Computed values

Formula & System & Method & Remark & Result \\
\hline
dried amorphous SiO2, with strained, exposed Si and 1.4 free OH per nm² & reaction [C6H5N]H* + Hf(NMe2)4 → [C6H5N]Hf(NMe2)3* + HNMe2 (Hf(NMe2)4 = tetrakis(dimethylamido)hafnium) at a full inhibitor layer of aniline (bound by aniline → C6H6N* + H*; 1.4 per nm²), 1.45 nm² cell, gas at 10 Pa & transition-state theory on rev-vdW-DF2//r²SCAN+rVV10 & not checked against measurements; a higher saddle may lie on the way; an unconfirmed saddle; one patch of a glass that a learned potential made; the slab has a lower form; with estimated vibrations & log10(r$_{net}$ / s⁻¹) per site at 150 °C, competing reactions neglected -4.8; log10(r$_{net}$ / s⁻¹) per site at 250 °C, competing reactions neglected -4.7; log10(r$_{net}$ / s⁻¹) per site at 350 °C, competing reactions neglected -4.8 \\
bare Ru(0001) & reaction Ru(tmm)(CO)3 → C7H5O3Ru* + H* (by C-H scission; Ru(tmm)(CO)3 = tricarbonyl(trimethylenemethane)ruthenium) at a full inhibitor layer of butylphosphonic acid (bound by BuPO3H2 → PC4H10O3* + ½ H2; 5.7 per nm²), less one molecule per cell,, 1.57 nm² cell, gas at 10 Pa & transition-state theory on rev-vdW-DF2//r²SCAN+rVV10 & not checked against measurements; the reference layer relaxed to a lower form; the top may be a constrained point on the way into the layer; with estimated vibrations & base-10 logarithm of the unimolecular rate constant from the adsorbed state in s⁻¹ at 250 °C -8.0; log10 of the rate constant of the reverse reaction in s⁻¹ at 250 °C 6.1; log10 of the reactive sticking probability at 250 °C -23.2 \\
wurtzite-type CoO(0001) surface with a bridging OH coverage of 5.7 nm⁻² (model of the native oxide of Co) & reaction MoO2Cl2 → MoO2Cl* + Cl* at a full inhibitor layer of acetylacetone (enol) (bound by Hacac + OH* → C5H7O2* + H2O; 2.8 per nm²), cell footprint 1.40 nm² & r²SCAN+rVV10 & not checked against measurements; a lower path may exist; from a constrained structure, not a true saddle; its electronic state is in doubt; the top may be a constrained point on the way into the layer & ΔE‡ relative to the separated reactants -0.76 eV; increase in TS energy caused by the inhibitor, relative to the uninhibited surface, each at its best site 1.72 eV \\
bare amorphous HfO2 & reaction [C6H6N]* + Ru(tmm)(CO)3 → [C6H6N]Ru(tmm)(CO)2* + CO (Ru(tmm)(CO)3 = tricarbonyl(trimethylenemethane)ruthenium) at a full inhibitor layer of aniline (bound by aniline → C6H6N* + H*; 1.7 per nm²), less one molecule per cell,, 1.19 nm² cell & r²SCAN+rVV10 & not checked against measurements; an unconfirmed saddle; one patch of a glass that a learned potential made; the reference layer relaxed to a lower form & ΔE‡ relative to the separated reactants 0.53 eV; activation energy from the adsorbed state 1.65 eV \\
bare copper(111) & reaction SiH2(NEt2)2 → C8H21N2Si* + H* (by C-H scission; SiH2(NEt2)2 = bis(diethylamino)silane) at a full inhibitor layer of butanethiol (bound by BuSH → C4H9S* + ½ H2; 6.1 per nm²), less one molecule per cell,, cell footprint 1.48 nm² & rev-vdW-DF2//r²SCAN+rVV10 & not checked against measurements & energy of the adsorbed products relative to the separated reactants 1.53 eV \\
amorphous MoO$_{3}$ surface bearing 4.1 OH groups per square nanometer, a model of the native oxide on Mo metal & H2O adsorbed on a full inhibitor layer of pyridine (bound by pyridine → C5H4N* + H*; 2.0 per nm²), 1.46 nm² slab cell, gas phase at 10 Pa & transition-state theory on optB88-vdW//r²SCAN+rVV10 & r2SCAN+rVV10 missed its lab check on layers' densities and losses; a structure isn't fully relaxed; its electronic state is in doubt; one patch of a glass that a learned potential made & common logarithm of the fraction of sites occupied by the intact molecule at equilibrium at 250 °C, disregarding reactions -7.0 \\
bare molybdenum(110) & reaction MoF6 → MoF5* + F* at a full inhibitor layer of butanal (bound by butanal → C4H7O* + ½ H2; 5.9 per nm²), less one molecule per cell,, cell footprint 1.54 nm² & optB88-vdW//r²SCAN+rVV10 & not checked against measurements; other bonds change too; the inhibitors move aside, over an unknown barrier; the top may be a constrained point on the way into the layer & ΔE‡ relative to the separated reactants -1.24 eV; increase in TS energy caused by the inhibitor, relative to the uninhibited surface, each at its best site 1.51 eV \\
a-Si$_{3}$N$_{4}$ surface bearing 4.3 NH$_{2}$ groups and 4.3 NH groups per nm² & reaction [C8H17O3P]H* + HfCp(NMe2)3 → [C8H17O3P]Hf(C5H5)(NMe2)2* + HNMe2 (HfCp(NMe2)3 = (cyclopentadienyl)tris(dimethylamido)hafnium) at a full inhibitor layer of octylphosphonic acid (bound by OctPO3H2 + NH2* → PC8H18O3* + NH3; 4.3 per nm²), 1.16 nm² slab cell, gas phase at 10 Pa & transition-state theory on r²SCAN+rVV10 & not checked against measurements; from a constrained structure, not a true saddle; its edge-sharing tetrahedra may be unusually reactive; one patch of a glass that a learned potential made; the slab has a lower form; with estimated vibrations & Arrhenius activation energy of the surface reaction starting from the adsorbed state at 250 °C 5.35 eV; lg(A/s⁻¹) for the forward reaction of the adsorbed reactant, T = 250 °C 11.0; base-10 logarithm of the unimolecular rate constant from the adsorbed state in s⁻¹ at 250 °C -40.6; log10 of the reactive sticking probability at 250 °C -55.0 \\
bare W(110) & (diisopropylamino)silane adsorbed on a full inhibitor layer of butanethiol (bound by BuSH → C4H9S* + ½ H2; 6.1 per nm²), less one molecule per cell,, 1.48 nm² cell, gas at 10 Pa & transition-state theory on rev-vdW-DF2//r²SCAN+rVV10 & not checked against measurements; the reference layer relaxed to a lower form; with estimated vibrations & common logarithm of the fraction of sites occupied by the intact molecule at equilibrium at 250 °C, disregarding reactions -10.0 \\
clean TiN (100) facet & reaction Y(MeCp)3 → C18H20Y* + H* (by C-H scission, on the surface's metal atoms; Y(MeCp)3 = tris(methylcyclopentadienyl)yttrium) at a full inhibitor layer of butanethiol (bound by BuSH → C4H9S* + ½ H2; 5.6 per nm²), cell footprint 1.78 nm² & rev-vdW-DF2//r²SCAN+rVV10 & not checked against measurements; from a constrained structure, not a true saddle; the inhibitors move aside, over an unknown barrier; the reference layer relaxed to a lower form & ΔE‡ relative to the separated reactants 5.16 eV; increase in TS energy caused by the inhibitor, relative to the uninhibited surface, each at its best site 4.90 eV \\
bare Rh(111) & reaction [C6H5N]H* + Ru(EtCp)2 → [C6H5N]Ru(EtCp)* + EtCpH (Ru(EtCp)2 = bis(ethylcyclopentadienyl)ruthenium) at a full inhibitor layer of aniline (bound by aniline → C6H6N* + ½ H2; 3.0 per nm²), 0.99 nm² cell & r²SCAN+rVV10 & not checked against measurements; crowded by its periodic images; r2SCAN+rVV10's magnetism here may be an artefact & activation energy from the adsorbed state 2.78 eV \\
non-crystalline Al$_{2}$O$_{3}$ with 7.2 surface OH groups per square nanometer & MoOF4 adsorbed on a full inhibitor layer of bis(dimethylamino)dimethylsilane (bound by SiMe2(NMe2)2 + H* → SiC4H12N* + C2H7N; 1.8 per nm²), less one molecule per cell,, cell footprint 1.11 nm² & HSE06-D3(BJ)//r²SCAN+rVV10 & not checked against measurements; includes a rearrangement of the surface; one patch of a glass that a learned potential made; the slab has a lower form & molecular ΔE$_{ads}$ (negative for binding) -1.58 eV \\